Simulation summary

Q: What does harmonic transition-state theory on rev-vdW-DF2 give for the reaction Ir(EtCp)(cod)* + O* → Ir(cyclo[CCH2CH2CHCHCH2CH2CH])(EtCp)* + OH* on Ir(211) precovered with 7.7 O per nm² (1.82 nm² cell, cod: 1,5-cyclooctadiene) (remark: this method missed its lab check on clean surfaces' barriers; may be too fast, as any rise to the separated fragments isn't counted)?
A: The 200 °C forward rate constant per site at unit coverages, log10(k/s⁻¹) is -1.1, the 300 °C forward rate constant per site at unit coverages, log10(k/s⁻¹) is 1.4 and the 400 °C forward rate constant per site at unit coverages, log10(k/s⁻¹) is 3.2.

Q: What does harmonic transition-state theory on r²SCAN+rVV10//rev-vdW-DF2 give for the step Ru(CO)4* + O* → Ru(CO)3* + CO2* on Ru(0001) with a preadsorbed O coverage of 5.0 nm⁻² (1.59 nm² of surface per periodic cell) (remark: the same calculation in rev-vdW-DF2 missed its lab check on clean surfaces' barriers; a ligand is bound by another atom than usual; the barrier may be too low, as DFT didn't follow the whole path; DFT didn't follow the whole path; may be too fast, as any rise to the separated fragments isn't counted)?
A: The 200 °C forward rate constant per site at unit coverages, log10(k/s⁻¹) is -5.7, the 300 °C forward rate constant per site at unit coverages, log10(k/s⁻¹) is -2.3 and the 400 °C forward rate constant per site at unit coverages, log10(k/s⁻¹) is 0.2.

Q: What does harmonic transition-state theory on r²SCAN+rVV10//rev-vdW-DF2 give for Ni(tmeda)Cl2* + AlH2* → Ni(tmeda)Cl* + AlH2Cl* on Ni2Al3(10-11) (Al-terminated) (tmeda: tetramethylethylenediamine) (remark: the same calculation in rev-vdW-DF2 missed its lab check on barriers; a lower path, on which other bonds change too, may exist)?
A: The 200 °C forward rate constant per site at unit coverages, log10(k/s⁻¹) is 5.5, the 300 °C forward rate constant per site at unit coverages, log10(k/s⁻¹) is 6.8, the 400 °C forward rate constant per site at unit coverages, log10(k/s⁻¹) is 7.8 and the log₁₀(k_−1/s⁻¹), reverse step, per site with θ = 1 for each reacting adsorbate, T = 300 °C is 2.8.

Task: estimate the harmonic transition-state theory on rev-vdW-DF2 result for the reaction Ni(CH2CHCH)* → Ni* + CH2CHCH* on Ni-terminated δ-Ni2Si(100) (axes b < a < c) precovered with 8.6 SiCl per nm² (1.05 nm² of surface per periodic cell) (remark: this method missed its lab check on clean surfaces' barriers; the layer rearranges into a higher form than its reference, and a lower one may exist; the layer has a lower arrangement that the search missed; the barrier may be far too high, as the path may not begin at the reactant's lowest pose; the saddle has no imaginary mode on a rigid slab).
Answer: base-10 logarithm of the forward reaction rate constant in s⁻¹ at 200 °C -11.1, base-10 logarithm of the forward reaction rate constant in s⁻¹ at 300 °C -6.9 and base-10 logarithm of the forward reaction rate constant in s⁻¹ at 400 °C -4.0

Task: estimate the harmonic transition-state theory on r²SCAN+rVV10//rev-vdW-DF2 result for the elementary step SiH4* → SiH3* + H* on the Si termination of Mo3Si(110) at 8.9 nm⁻² Cl precoverage (1.35 nm² of surface per periodic cell) (remark: the same calculation in rev-vdW-DF2 missed its lab check on clean surfaces' barriers; the layer rearranges into a higher form than its reference, and a lower one may exist).
Answer: base-10 logarithm of the forward reaction rate constant in s⁻¹ at 200 °C -1.3, base-10 logarithm of the forward reaction rate constant in s⁻¹ at 300 °C 0.6, base-10 logarithm of the forward reaction rate constant in s⁻¹ at 400 °C 2.0, log₁₀(k_−1/s⁻¹), reverse step, per site with θ = 1 for each reacting adsorbate, T = 300 °C 7.4 and log10 of the reactive sticking coefficient at 300 °C, neglecting site blocking by the layer -10.7

Task: estimate the harmonic transition-state theory on r²SCAN+rVV10//rev-vdW-DF2 result for the formation of N(CH3)2* and NH2* from (CH3)2NNH2* on molybdenum (110) precovered with CH2CHCHCH2 at an areal density of 1.8 × 10¹⁴ cm⁻² (1.12 nm² of surface per periodic cell) (remark: the same calculation in rev-vdW-DF2 missed its lab check on clean surfaces' barriers; the layer has a lower arrangement that the search missed; may be too fast, as any rise to the separated fragments isn't counted).
Answer: base-10 logarithm of the forward reaction rate constant in s⁻¹ at 200 °C 11.2, base-10 logarithm of the forward reaction rate constant in s⁻¹ at 300 °C 11.7 and base-10 logarithm of the forward reaction rate constant in s⁻¹ at 400 °C 12.0

Q: What does harmonic transition-state theory on r²SCAN+rVV10//rev-vdW-DF2 give for the SiH2Cl–H bond-breaking step SiH3Cl* → SiH2Cl* + H* on Si-terminated t-MoSi2(112) with 9.7 CO nm⁻² preadsorbed (1.24 nm² of surface per periodic cell) (remark: the same calculation in rev-vdW-DF2 missed its lab check on clean surfaces' barriers; the surface itself rearranges; the layer rearranges into a lower form than its reference; an adsorbed state may be short-lived; the layer has a lower arrangement that the search missed; counts from the reactant's rearranged layer; the top may be too high, as its layer is in a higher form than the reactant's; may include a further rebuilding of the surface)?
A: The base-10 logarithm of the forward reaction rate constant in s⁻¹ at 200 °C is -12.0, the base-10 logarithm of the forward reaction rate constant in s⁻¹ at 300 °C is -7.9 and the base-10 logarithm of the forward reaction rate constant in s⁻¹ at 400 °C is -4.9.

Q: What does harmonic transition-state theory on RPBE//rev-vdW-DF2 give for the elementary step Al(CH3)2Cl* → Al(CH3)2* + Cl* on the Al termination of RuAl(100) at 16.7 nm⁻² O precoverage (1.07 nm² of surface per periodic cell) (remark: the surface itself rearranges; the layer rearranges into a lower form than its reference; it may split as it lands; the layer has a lower arrangement that the search missed; counts from the reactant's rearranged layer; may be too fast, as any rise to the separated fragments isn't counted)?
A: The base-10 logarithm of the forward reaction rate constant in s⁻¹ at 200 °C is 9.7, the base-10 logarithm of the forward reaction rate constant in s⁻¹ at 300 °C is 10.2 and the base-10 logarithm of the forward reaction rate constant in s⁻¹ at 400 °C is 10.6.

Q: What does harmonic transition-state theory on optB88-vdW//rev-vdW-DF2 give for the reaction Rh(hfac)(CO)2* + O* → Rh(CF3C(O)CC(CF3)O)(CO)2* + OH* on Rh(100) (hfac: hexafluoroacetylacetonate) (remark: the same calculation in rev-vdW-DF2 missed its lab check on barriers; the barrier may be too low, as DFT didn't follow the whole path)?
A: The 200 °C forward rate constant per site at unit coverages, log10(k/s⁻¹) is 0.7, the 300 °C forward rate constant per site at unit coverages, log10(k/s⁻¹) is 2.8, the 400 °C forward rate constant per site at unit coverages, log10(k/s⁻¹) is 4.2 and the log₁₀(k_−1/s⁻¹), reverse step, per site with θ = 1 for each reacting adsorbate, T = 300 °C is 4.9.

Q: What does harmonic transition-state theory on r²SCAN+rVV10//rev-vdW-DF2 give for the N2H4 + I → NH2NH + HI reaction with all species adsorbed on Hf/N-terminated HfN(100) (remark: the same calculation in rev-vdW-DF2 missed its lab check on barriers; freeing the products takes more than this barrier; a lower minimum lies just before the saddle; probably too high; no saddle, and the path may rise further; a reactant or product has no intact minimum)?
A: The 200 °C forward rate constant per site at unit coverages, log10(k/s⁻¹) is -3.4, the 300 °C forward rate constant per site at unit coverages, log10(k/s⁻¹) is -0.3 and the 400 °C forward rate constant per site at unit coverages, log10(k/s⁻¹) is 1.9.

Task: estimate the harmonic transition-state theory on r²SCAN+rVV10//rev-vdW-DF2 result for the reaction CH3C(CH3)NC(CH2)NCH(CH2)CH2* → CH3C(CH2)NC(CH2)NCH(CH2)CH2* + H* on Ni/Si-terminated NiSi(010) (axes b < a < c) (remark: the same calculation in rev-vdW-DF2 missed its lab check on barriers).
Answer: base-10 logarithm of the forward reaction rate constant in s⁻¹ at 200 °C 8.1, base-10 logarithm of the forward reaction rate constant in s⁻¹ at 300 °C 9.1, base-10 logarithm of the forward reaction rate constant in s⁻¹ at 400 °C 9.9 and log₁₀(k_−1/s⁻¹), reverse step, per site with θ = 1 for each reacting adsorbate, T = 300 °C 0.2

Task: estimate the harmonic transition-state theory on rev-vdW-DF2 result for breakdown of W(C2H4)Cl5 already adsorbed on tungsten (110) into WCl5* and C2H4* (remark: this method missed its lab check on barriers; the path may rise further; only an estimate, as no saddle converged).
Answer: base-10 logarithm of the forward reaction rate constant in s⁻¹ at 200 °C 12.0, base-10 logarithm of the forward reaction rate constant in s⁻¹ at 300 °C 12.0, base-10 logarithm of the forward reaction rate constant in s⁻¹ at 400 °C 12.0 and log₁₀(k_−1/s⁻¹), reverse step, per site with θ = 1 for each reacting adsorbate, T = 300 °C -19.7

Q: What does harmonic transition-state theory on RPBE//rev-vdW-DF2 give for the reaction H2* + Br* → HBr* + H* on Si-terminated Mo5Si3(110) (remark: DFT didn't follow the whole path)?
A: The 200 °C forward rate constant per site at unit coverages, log10(k/s⁻¹) is -5.3, the 300 °C forward rate constant per site at unit coverages, log10(k/s⁻¹) is -2.8, the 400 °C forward rate constant per site at unit coverages, log10(k/s⁻¹) is -1.0 and the log₁₀(k_−1/s⁻¹), reverse step, per site with θ = 1 for each reacting adsorbate, T = 300 °C is 7.7.

Task: estimate the harmonic transition-state theory on RPBE//rev-vdW-DF2 result for the reaction Ti(N(CH3)2)3* → Ti(N(CH3)2)2* + N(CH3)2* on Si/Ti-terminated C54-TiSi2(131) (axes a < b < c).
Answer: base-10 logarithm of the forward reaction rate constant in s⁻¹ at 200 °C 1.3, base-10 logarithm of the forward reaction rate constant in s⁻¹ at 300 °C 3.3, base-10 logarithm of the forward reaction rate constant in s⁻¹ at 400 °C 4.7 and log₁₀(k_−1/s⁻¹), reverse step, per site with θ = 1 for each reacting adsorbate, T = 300 °C -1.4

Q: What does harmonic transition-state theory on optB88-vdW//rev-vdW-DF2 give for the elementary step *BOC(CH3)(CHC(CH3)(O)) → *acac + *B over Pt(111) (acac: acetylacetonate) (remark: the same calculation in rev-vdW-DF2 missed its lab check on barriers)?
A: The base-10 logarithm of the forward reaction rate constant in s⁻¹ at 200 °C is -3.3, the base-10 logarithm of the forward reaction rate constant in s⁻¹ at 300 °C is -0.3, the base-10 logarithm of the forward reaction rate constant in s⁻¹ at 400 °C is 1.8 and the log₁₀(k_−1/s⁻¹), reverse step, per site with θ = 1 for each reacting adsorbate, T = 300 °C is 12.2.

Task: estimate the harmonic transition-state theory on RPBE//rev-vdW-DF2 result for the reaction SiHCl3* → SiHCl2* + Cl* on Co/Si-terminated CoSi(100) precovered with 4.3 PF3 per nm² (1.17 nm² cell) (remark: an adsorbed state may be short-lived; the saddle has no imaginary mode on a rigid slab; an earlier saddle may be higher; the reactant is unbound in this method, so this means little).
Answer: base-10 logarithm of the forward reaction rate constant in s⁻¹ at 200 °C -16.1, base-10 logarithm of the forward reaction rate constant in s⁻¹ at 300 °C -11.4 and base-10 logarithm of the forward reaction rate constant in s⁻¹ at 400 °C -8.0

Q: What does harmonic transition-state theory on optB88-vdW//rev-vdW-DF2 give for the reaction of adsorbed N2H4 with adsorbed Br to produce adsorbed NH2NH and HBr on the Mo/N-terminated (001) surface of β-Mo2N (remark: the same calculation in rev-vdW-DF2 missed its lab check on barriers; a lower minimum lies just before the saddle; no saddle, and the path may rise further)?
A: The 200 °C forward rate constant per site at unit coverages, log10(k/s⁻¹) is -3.4, the 300 °C forward rate constant per site at unit coverages, log10(k/s⁻¹) is -0.4 and the 400 °C forward rate constant per site at unit coverages, log10(k/s⁻¹) is 1.8.

Q: What does harmonic transition-state theory on rev-vdW-DF2 give for the reaction ZrCpCl3* + H* → ZrCpCl2* + HCl* on Al-terminated D023-ZrAl3(110) (remark: this method missed its lab check on barriers; the path's real top is probably higher; only an estimate, as no saddle converged)?
A: The 200 °C forward rate constant per site at unit coverages, log10(k/s⁻¹) is -2.2, the 300 °C forward rate constant per site at unit coverages, log10(k/s⁻¹) is 0.5, the 400 °C forward rate constant per site at unit coverages, log10(k/s⁻¹) is 2.4 and the log₁₀(k_−1/s⁻¹), reverse step, per site with θ = 1 for each reacting adsorbate, T = 300 °C is 10.5.

Q: What does harmonic transition-state theory on r²SCAN+rVV10//rev-vdW-DF2 give for dissociation of adsorbed Si2Cl6 into SiCl2SiCl3* and Cl* on Si-terminated NbSi2(10-12) bearing 6.5 CH3 per nm² (1.53 nm² of surface per periodic cell) (remark: the same calculation in rev-vdW-DF2 missed its lab check on clean surfaces' barriers; the surface itself rearranges; the layer rearranges into a higher form than its reference, and a lower one may exist; may include a further rebuilding of the surface; no saddle, and the path may rise further; may be too fast, as any rise to the separated fragments isn't counted)?
A: The base-10 logarithm of the forward reaction rate constant in s⁻¹ at 200 °C is -9.2, the base-10 logarithm of the forward reaction rate constant in s⁻¹ at 300 °C is -5.6 and the base-10 logarithm of the forward reaction rate constant in s⁻¹ at 400 °C is -3.1.

Q: What does harmonic transition-state theory on r²SCAN+rVV10//rev-vdW-DF2 give for SiCl4(a) → SiCl3(a) + Cl(a) on Si-terminated t-WSi2(112) predosed to a coverage of 2.4 O atoms/nm² (1.24 nm² of surface per periodic cell) (remark: the same calculation in rev-vdW-DF2 missed its lab check on clean surfaces' barriers; the layer rearranges into a lower form than its reference; the layer has a lower arrangement that the search missed; counts from the reactant's rearranged layer; the top may be too high, as its layer is in a higher form than the reactant's)?
A: The base-10 logarithm of the forward reaction rate constant in s⁻¹ at 200 °C is 1.8, the base-10 logarithm of the forward reaction rate constant in s⁻¹ at 300 °C is 3.7 and the base-10 logarithm of the forward reaction rate constant in s⁻¹ at 400 °C is 5.0.

Task: estimate the harmonic transition-state theory on RPBE//rev-vdW-DF2 result for the reaction SiI2OC(CH3)(CHC(CH3)(O))* → SiIOC(CH3)(CHC(CH3)(O))* + I* on Co/Si-terminated CoSi2(110).
Answer: base-10 logarithm of the forward reaction rate constant in s⁻¹ at 200 °C 10.1, base-10 logarithm of the forward reaction rate constant in s⁻¹ at 300 °C 10.5, base-10 logarithm of the forward reaction rate constant in s⁻¹ at 400 °C 10.8 and log₁₀(k_−1/s⁻¹), reverse step, per site with θ = 1 for each reacting adsorbate, T = 300 °C 8.7

Q: What does harmonic transition-state theory on RPBE//rev-vdW-DF2 give for the reaction SiBrN(CH3)2* → N(CH3)2* + SiBr* on Si-terminated ZrSi2(021) (axes c < a < b)?
A: The base-10 logarithm of the forward reaction rate constant in s⁻¹ at 200 °C is 6.0, the base-10 logarithm of the forward reaction rate constant in s⁻¹ at 300 °C is 7.0, the base-10 logarithm of the forward reaction rate constant in s⁻¹ at 400 °C is 7.8 and the log₁₀(k_−1/s⁻¹), reverse step, per site with θ = 1 for each reacting adsorbate, T = 300 °C is 2.7.

Q: What does harmonic transition-state theory on r²SCAN+rVV10//rev-vdW-DF2 give for the reaction TaH(NH2)Cp2* → TaHCp2* + NH2* on N-terminated ε-TaN(10-11) (remark: the same calculation in rev-vdW-DF2 missed its lab check on barriers; an adsorbate's ring lies on the surface, and has nearly left its metal)?
A: The base-10 logarithm of the forward reaction rate constant in s⁻¹ at 200 °C is 1.3, the base-10 logarithm of the forward reaction rate constant in s⁻¹ at 300 °C is 3.5, the base-10 logarithm of the forward reaction rate constant in s⁻¹ at 400 °C is 5.1 and the log₁₀(k_−1/s⁻¹), reverse step, per site with θ = 1 for each reacting adsorbate, T = 300 °C is -8.8.

Q: What does harmonic transition-state theory on rev-vdW-DF2 give for the conversion of surface-bound Al(CH3)2 and CoCl2 into surface-bound Al(CH3)2Cl and CoCl on Co(0001) (remark: this method missed its lab check on barriers; the path may rise further; only an estimate, as no saddle converged; a reactant or product has no intact minimum; further bonds break past the saddle)?
A: The 200 °C forward rate constant per site at unit coverages, log10(k/s⁻¹) is 9.7, the 300 °C forward rate constant per site at unit coverages, log10(k/s⁻¹) is 10.2 and the 400 °C forward rate constant per site at unit coverages, log10(k/s⁻¹) is 10.5.

Task: estimate the harmonic transition-state theory on r²SCAN+rVV10//rev-vdW-DF2 result for the reaction NiCp(NO)* → Ni(cyclo[CCHCHCHCH])(NO)* + H* on Al/Ni-terminated NiAl(110) precovered with 10.7 H per nm² (0.94 nm² of surface per periodic cell) (remark: the same calculation in rev-vdW-DF2 missed its lab check on clean surfaces' barriers; the layer rearranges into a higher form than its reference, and a lower one may exist; the barrier may be too high, as the path starts above the reactants' lowest state; may be too fast, as any rise to the separated fragments isn't counted).
Answer: base-10 logarithm of the forward reaction rate constant in s⁻¹ at 200 °C -9.9, base-10 logarithm of the forward reaction rate constant in s⁻¹ at 300 °C -6.1 and base-10 logarithm of the forward reaction rate constant in s⁻¹ at 400 °C -3.4